Computed values

Q: What does r2SCAN+rVV10 give for the short-circuited Pt/o-Hf0.5Zr0.5O2/Pt heterostructure (polar Pca2_1 phase, all layers (111)-oriented) (6 cation planes thick, ordered alloy, fcc Pt strained to fit the film, abrupt single-domain model, polarization counted from cubic fluorite, with 1 O added for each outermost cation at its top interface, polarized toward the top interface) (remark: not checked against measurements)?
A: The bulk ⟨Δz⟩ (mean out-of-plane polar cation–anion offset) is 0.17 angstrom.

Q: What does r2SCAN+rVV10 give for a shorted capacitor of tetragonal (P4mm) PbTiO3 (001) between Al(001) electrodes (16 cation planes thick, ending in TiO2 below and PbO above, fcc Al strained to fit the film, abrupt single-domain model, polarized away from the top interface) (remark: not checked against measurements)?
A: The bulk ⟨Δz⟩ (mean out-of-plane polar cation–anion offset) is 0.41 angstrom.

Task: estimate the r2SCAN+rVV10 result for a shorted capacitor of wurtzite Al0.67Sc0.33N (0001) on Ti-ended TiN(111) and under W(110) (8 cation planes thick, ordered alloy with zigzag chains of the rarer cation, rock-salt TiN and bcc W strained to fit the film, abrupt single-domain model, polarized toward the top interface) (remark: not checked against measurements).
Answer: bulk ⟨Δz⟩ (mean out-of-plane polar cation–anion offset) 0.50 angstrom

Task: estimate the r2SCAN+rVV10 result for a short-circuited Pt(111)/wurtzite Al0.67Sc0.33N(0001)/Pt(111) capacitor (8 cation planes thick, ordered alloy with zigzag chains of the rarer cation, fcc Pt strained to fit the film, single domain, with 1/3 F added for each outermost cation at its top interface, polarized away from the top interface) (remark: not checked against measurements).
Answer: bulk ⟨Δz⟩ (mean out-of-plane polar cation–anion offset) 0.50 angstrom